First-principles data

According to DFT-PBEsol, the (001) surface of LaAuS2 (Pmma, #51) (t_film = 11.5 Å) has an ionization energy of 4.34 eV.

According to DFT-PBEsol, the (010) surface of CuMnBiSe3 (P21/m) (7.9 Å film) (remark: not the ground state) has an ionization energy of 4.78 eV.

According to r²SCAN+D3(BJ), In3Ga3S2Se4 (P3m1, #156) has a lattice constant a of 3.823 Å and a lattice constant c of 24.54 Å.

According to DFT (LDA), a (0001) film of Pt2Au (about 14 Å thick ({111} on the underlying cubic axes), with Pd for the outermost Pt) has a work function of 5.67 eV.

At the DFT (LDA) level, the (100) surface of KCaAs (P4/nmm, #129) (t_film = 7.6 Å) shows a calculated smallest direct gap of 0.661 eV.

At the r²SCAN-L level, a substitutional Sn impurity at the Ge site (6-fold site) in ZrRh6Ge4 (P-6m2, #187) (8.33% Sn substitution) shows a density of states within about 0.4 eV of the Fermi level of 0.490 states/eV per atom.

At the DFT-PBEsol level, the (001) surface of K2VBr6 (C2/m, #12) (t_film = 17.8 Å) shows a density of states within about 0.2 eV of the Fermi level of 0.704 states/eV per atom, a spin polarisation near the Fermi level of 100 % and a largest spin moment on one atom of 1.071 μB.

According to DFT-PBEsol, a substitutional As impurity at the S site (site 2 of 4) in TaMoS2Te2 (P3m1, #156) (1-in-12 replacement) has a density of states within about 0.4 eV of the Fermi level of 0.604 states/eV per atom, a net spin moment of the cell of 0.000 μB and a largest spin moment on one atom of 0.000 μB.